Experimentally, unstrained Zr (P63/mmc) has a resistivity of 41.7 μΩ cm (273 K). We ran DFT-PBEsol on alpha-Zr (No. 194) (applied [11-20]–[0001] shear of +4.5%) and found that its electrical resistivity at 300 K is 50 micro-ohm cm.
We ran DFT (r2SCAN) on TaHfCN (No. 160) (remark: doubtful) and found that its electrical resistivity at 300 K is 24 micro-ohm cm.
When B2 PdAl is calculated with DFT-PBEsol, the electrical resistivity at 300 K is 8 micro-ohm cm.
When Ca₂Si₃ (No. 71) is calculated with DFT-PBEsol, the electrical resistivity at 300 K is 22 micro-ohm cm.
We ran DFT (r2SCAN) on Pd₅SnSi (No. 123) and found that its electrical resistivity at 300 K is 13 micro-ohm cm.
We ran DFT (r2SCAN) on WMoAl2 (Pm) and found that its electrical resistivity at 300 K is 20 micro-ohm cm.
We ran DFT (r2SCAN) on TaRuRhNi (Pmmm) and found that its electrical resistivity at 300 K is 15 micro-ohm cm.
When Pd₃In₂S₂ (No. 166) is calculated with DFT-PBEsol, the electrical resistivity at 300 K is 53 micro-ohm cm.
We ran DFT (r2SCAN) on W₅MoN₆ (No. 156) and found that its electrical resistivity at 300 K is 63 micro-ohm cm.
When SrMgAg₂Zn₂ (No. 164) is calculated with DFT-PBEsol, the electrical resistivity at 300 K is 10 micro-ohm cm.
When TaTiC (No. 157) is calculated with DFT (r2SCAN), the electrical resistivity at 300 K is 107 micro-ohm cm.
We ran DFT (r2SCAN) on TiCd2Sn (P4/mmm) and found that its electrical resistivity at 300 K is 15 micro-ohm cm.
We ran DFT-PBEsol on TaNi₂Al₃ (No. 123) and found that its electrical resistivity at 300 K is 14 micro-ohm cm.
When Zr₂MoPd (No. 225) is calculated with DFT (r2SCAN), the electrical resistivity at 300 K is 11 micro-ohm cm.
We ran DFT-PBEsol on PtAu₃ (No. 25) and found that its electrical resistivity at 300 K is 5 micro-ohm cm.
We ran DFT-PBEsol on Co₂AlSi₂ (No. 164) and found that its electrical resistivity at 300 K is 8 micro-ohm cm.
When Zr₃C₂ (No. 12) is calculated with DFT-PBEsol, the electrical resistivity at 300 K is 21 micro-ohm cm.
When PtNiCuAl₃ (No. 156) (-1.2% uniaxial strain parallel to [1-100]) is calculated with DFT (r2SCAN), the electrical resistivity at 300 K is 9 micro-ohm cm.
We ran DFT (r2SCAN) on CaNi₂B₂ (No. 15) and found that its electrical resistivity at 300 K is 30 micro-ohm cm.
When Ru₃Ir₂Ag (No. 156) is calculated with DFT (r2SCAN), the electrical resistivity at 300 K is 16 micro-ohm cm.
We ran DFT-PBEsol on Y₂SbTe (No. 123) and found that its electrical resistivity at 300 K is 22 micro-ohm cm.
We ran DFT-PBEsol on YZrAl (No. 129) and found that its electrical resistivity at 300 K is 84 micro-ohm cm.
We ran DFT (r2SCAN) on Pt₃Pd₂Cu (No. 164) and found that its electrical resistivity at 300 K is 11 micro-ohm cm.
We ran DFT (r2SCAN) on TaSn (P6/mmm) and found that its electrical resistivity at 300 K is 33 micro-ohm cm.